First-principles data

1. orthorhombic Li5CoF8 (space group Cmmm, orthorhombic): r²SCAN+U shifted to the HSE06 gap refractive index extrapolated to infinite wavelength 1.47, high-frequency relative permittivity 2.15, refractive index n (λ = 589 nm) 1.48, birefringence Δn at long wavelengths 0.020, 589 nm birefringence 0.021, Abbe number Vd 56
2. monoclinic K3NdP2S8 (space group P2_1/c, monoclinic): r²SCAN+rVV10 shifted to the HSE06 gap refractive index extrapolated to infinite wavelength 2.09, high-frequency relative permittivity 4.37, refractive index n (λ = 589 nm) 2.17, birefringence Δn at long wavelengths 0.021, 589 nm birefringence 0.031, Abbe number Vd 20
3. triclinic Na6AuF12 (space group P-1, triclinic): r²SCAN shifted to the HSE06 gap refractive index extrapolated to infinite wavelength 1.65, high-frequency relative permittivity 2.73, refractive index n (λ = 589 nm) 1.88, birefringence Δn at long wavelengths 0.316, 589 nm birefringence 0.725, direct-transition absorption onset at α = 1 × 10⁴ cm⁻¹ 2.40 eV
4. monoclinic NaPbVO5 (space group C2/c, monoclinic): r²SCAN shifted to the HSE06 gap refractive index extrapolated to infinite wavelength 2.06, high-frequency relative permittivity 4.22, refractive index n (λ = 589 nm) 2.14, birefringence Δn at long wavelengths 0.124, 589 nm birefringence 0.145, Abbe number Vd 16
5. C14H18O10S2 (space group P-1): r²SCAN+rVV10 shifted to the HSE06 gap refractive index extrapolated to infinite wavelength 1.67, high-frequency relative permittivity 2.80, refractive index n (λ = 589 nm) 1.71, birefringence Δn at long wavelengths 0.202, 589 nm birefringence 0.225, Abbe number Vd 29
6. monoclinic sodium hexachlorotitanate(III) (space group P2_1/c, monoclinic): r²SCAN+U shifted to the HSE06 gap refractive index extrapolated to infinite wavelength 1.72, high-frequency relative permittivity 2.96, refractive index n (λ = 589 nm) 1.76, birefringence Δn at long wavelengths 0.017, 589 nm birefringence 0.022, Abbe number Vd 26
7. triclinic C17H9ClO3 (space group P-1, triclinic): r²SCAN+rVV10 shifted to the HSE06 gap refractive index extrapolated to infinite wavelength 1.85, high-frequency relative permittivity 3.43, refractive index n (λ = 589 nm) 1.93, birefringence Δn at long wavelengths 0.274, 589 nm birefringence 0.321, Abbe number Vd 13
8. cubic KAg3S2 (space group Fd-3m, cubic): r²SCAN shifted to the HSE06 gap refractive index extrapolated to infinite wavelength 2.38, high-frequency relative permittivity 5.66, refractive index n (λ = 589 nm) 2.56, direct-transition absorption onset at α = 1 × 10⁴ cm⁻¹ 2.77 eV, calculated offset of the absorption onset above the band gap 0.44 eV, direct-transition absorption onset at α = 10 × 10⁴ cm⁻¹ 3.29 eV
9. Mn3SBr7 (space group P3): r²SCAN+U+rVV10 shifted to the HSE06 gap refractive index extrapolated to infinite wavelength 3.17, high-frequency relative permittivity 10.0, refractive index n (λ = 589 nm) 1.20, birefringence Δn at long wavelengths 0.076, 589 nm birefringence 0.064, direct-transition absorption onset at α = 1 × 10⁴ cm⁻¹ 1.08 eV
10. rhombohedral PbInSeI (space group R3m, rhombohedral): r²SCAN shifted to the HSE06 gap + SOC refractive index extrapolated to infinite wavelength 3.49, high-frequency relative permittivity 12.2, refractive index n (λ = 589 nm) 3.91, birefringence Δn at long wavelengths 0.228, 589 nm birefringence 0.260, direct-transition absorption onset at α = 1 × 10⁴ cm⁻¹ 0.98 eV
11. tetragonal RbMnBr2F (space group P4/mmm, tetragonal): r²SCAN+U+rVV10 shifted to the HSE06 gap refractive index extrapolated to infinite wavelength 1.78, high-frequency relative permittivity 3.16, refractive index n (λ = 589 nm) 1.81, birefringence Δn at long wavelengths 0.122, 589 nm birefringence 0.137, Abbe number Vd 34
12. trigonal Cs3HBr2 (space group P-3m1, trigonal): r²SCAN+rVV10 shifted to the HSE06 gap refractive index extrapolated to infinite wavelength 1.64, high-frequency relative permittivity 2.70, refractive index n (λ = 589 nm) 1.67, birefringence Δn at long wavelengths 0.008, 589 nm birefringence 0.009, Abbe number Vd 29
13. triclinic BiZnO3 (space group P-1, triclinic): r²SCAN shifted to the HSE06 gap refractive index extrapolated to infinite wavelength 2.43, high-frequency relative permittivity 5.89, refractive index n (λ = 589 nm) 2.79, birefringence Δn at long wavelengths 0.160, 589 nm birefringence 0.342, direct-transition absorption onset at α = 1 × 10⁴ cm⁻¹ 2.31 eV
14. monoclinic Ni2CoBr6 (space group C2/m, monoclinic): r²SCAN+U+rVV10 shifted to the HSE06 gap refractive index extrapolated to infinite wavelength 2.07, high-frequency relative permittivity 4.28, refractive index n (λ = 589 nm) 2.14, birefringence Δn at long wavelengths 0.071, 589 nm birefringence 0.082, Abbe number Vd 19
15. rhombohedral HgIn2ZrBr6 (space group R3, rhombohedral): r²SCAN+rVV10 shifted to the HSE06 gap refractive index extrapolated to infinite wavelength 2.19, high-frequency relative permittivity 4.81, refractive index n (λ = 589 nm) 2.41, birefringence Δn at long wavelengths 0.102, 589 nm birefringence 0.111, direct-transition absorption onset at α = 1 × 10⁴ cm⁻¹ 2.56 eV
16. Rb2Tb2PuS6 (space group C2/m): r²SCAN+rVV10 shifted to the HSE06 gap refractive index extrapolated to infinite wavelength 2.14, high-frequency relative permittivity 4.58, refractive index n (λ = 589 nm) 2.27, birefringence Δn at long wavelengths 0.208, 589 nm birefringence 0.311, direct-transition absorption onset at α = 1 × 10⁴ cm⁻¹ 2.27 eV
17. tetragonal Cs2PaBr5F (space group I4mm, tetragonal): r²SCAN+rVV10 shifted to the HSE06 gap refractive index extrapolated to infinite wavelength 1.70, high-frequency relative permittivity 2.88, refractive index n (λ = 589 nm) 1.72, birefringence Δn at long wavelengths 0.023, 589 nm birefringence 0.025, Abbe number Vd 42
18. monoclinic C5HN7 (space group P2_1/c, monoclinic): r²SCAN+rVV10 shifted to the HSE06 gap refractive index extrapolated to infinite wavelength 1.86, high-frequency relative permittivity 3.47, refractive index n (λ = 589 nm) 1.94, birefringence Δn at long wavelengths 0.521, 589 nm birefringence 0.602, Abbe number Vd 14
19. trigonal CsPbTbCl6 (space group P312, trigonal): r²SCAN+rVV10 shifted to the HSE06 gap refractive index extrapolated to infinite wavelength 1.72, high-frequency relative permittivity 2.96, refractive index n (λ = 589 nm) 1.76, birefringence Δn at long wavelengths 0.034, 589 nm birefringence 0.040, Abbe number Vd 29
20. monoclinic C19H12O2S2 (space group C2/c, monoclinic): r²SCAN+rVV10 shifted to the HSE06 gap refractive index extrapolated to infinite wavelength 1.98, high-frequency relative permittivity 3.93, refractive index n (λ = 589 nm) 2.09, birefringence Δn at long wavelengths 0.441, 589 nm birefringence 0.550, Abbe number Vd 11
21. monoclinic Rb3Tm2BiTe6 (space group C2/m, monoclinic): r²SCAN+rVV10 shifted to the HSE06 gap refractive index extrapolated to infinite wavelength 2.67, high-frequency relative permittivity 7.14, refractive index n (λ = 589 nm) 3.02, birefringence Δn at long wavelengths 0.212, 589 nm birefringence 0.361, Abbe number Vd 5.2
22. triclinic C12H13Cl3N4O (space group P-1, triclinic): r²SCAN+rVV10 shifted to the HSE06 gap refractive index extrapolated to infinite wavelength 1.84, high-frequency relative permittivity 3.40, refractive index n (λ = 589 nm) 1.97, birefringence Δn at long wavelengths 0.538, 589 nm birefringence 0.768, direct-transition absorption onset at α = 1 × 10⁴ cm⁻¹ 2.81 eV
23. monoclinic La2HfO5 (space group C2/c, monoclinic): r²SCAN shifted to the HSE06 gap refractive index extrapolated to infinite wavelength 2.01, high-frequency relative permittivity 4.04, refractive index n (λ = 589 nm) 2.05, birefringence Δn at long wavelengths 0.033, 589 nm birefringence 0.037, Abbe number Vd 40
24. BaTe4O9 (space group C2/c): r²SCAN shifted to the HSE06 gap refractive index extrapolated to infinite wavelength 2.02, high-frequency relative permittivity 4.09, refractive index n (λ = 589 nm) 2.08, birefringence Δn at long wavelengths 0.140, 589 nm birefringence 0.159, Abbe number Vd 25
25. monoclinic Tl3Ce2PrS6 (space group C2/m, monoclinic): r²SCAN+rVV10 shifted to the HSE06 gap refractive index extrapolated to infinite wavelength 2.35, high-frequency relative permittivity 5.52, refractive index n (λ = 589 nm) 2.45, birefringence Δn at long wavelengths 0.001, 589 nm birefringence 0.009, direct-transition absorption onset at α = 1 × 10⁴ cm⁻¹ 2.80 eV
26. cubic cadmium pyrotantalate (space group Fd-3m, cubic): r²SCAN shifted to the HSE06 gap refractive index extrapolated to infinite wavelength 2.16, high-frequency relative permittivity 4.67, refractive index n (λ = 589 nm) 2.23, Abbe number Vd 25, direct-transition absorption onset at α = 1 × 10⁴ cm⁻¹ 4.16 eV, calculated offset of the absorption onset above the band gap 0.52 eV
27. triclinic NaGaSn2F8 (space group P-1, triclinic): r²SCAN shifted to the HSE06 gap refractive index extrapolated to infinite wavelength 1.68, high-frequency relative permittivity 2.81, refractive index n (λ = 589 nm) 1.72, birefringence Δn at long wavelengths 0.164, 589 nm birefringence 0.209, Abbe number Vd 21
28. monoclinic Ba4As2O (space group P2_1/m, monoclinic): r²SCAN+rVV10 shifted to the HSE06 gap refractive index extrapolated to infinite wavelength 2.79, high-frequency relative permittivity 7.77, refractive index n (λ = 589 nm) 3.56, birefringence Δn at long wavelengths 0.146, 589 nm birefringence 0.719, direct-transition absorption onset at α = 1 × 10⁴ cm⁻¹ 1.42 eV
29. cubic tin(II) tungstate (space group P2_13, cubic): r²SCAN shifted to the HSE06 gap refractive index extrapolated to infinite wavelength 2.06, high-frequency relative permittivity 4.23, refractive index n (λ = 589 nm) 2.12, Abbe number Vd 24, direct-transition absorption onset at α = 1 × 10⁴ cm⁻¹ 4.74 eV, calculated offset of the absorption onset above the band gap 0.02 eV
30. C6H12N2O8S3Zn (space group P21): r²SCAN+rVV10 shifted to the HSE06 gap refractive index extrapolated to infinite wavelength 1.80, high-frequency relative permittivity 3.25, refractive index n (λ = 589 nm) 1.84, birefringence Δn at long wavelengths 0.230, 589 nm birefringence 0.267, Abbe number Vd 24
31. CeCr2VO6 (space group R3): r²SCAN+U shifted to the HSE06 gap refractive index extrapolated to infinite wavelength 2.21, high-frequency relative permittivity 4.87, refractive index n (λ = 589 nm) 2.36, birefringence Δn at long wavelengths 0.064, 589 nm birefringence 0.094, direct-transition absorption onset at α = 1 × 10⁴ cm⁻¹ 2.31 eV
32. monoclinic PuSnBr5 (space group P2_1/m, monoclinic): r²SCAN+rVV10 shifted to the HSE06 gap refractive index extrapolated to infinite wavelength 2.06, high-frequency relative permittivity 4.23, refractive index n (λ = 589 nm) 2.12, birefringence Δn at long wavelengths 0.087, 589 nm birefringence 0.108, Abbe number Vd 19